First-principles data

crystal  symmetry  case  method  density of states within about 0.4 eV of the Fermi level [states/eV per atom]
Y2Cu3Zn4Al  P-4m2, no. 115  -  SOGGA11  0.537
La3Sb  Pm-3m  Ga substituting for Sb, 1 in 8  DFT (r2SCAN)  1.143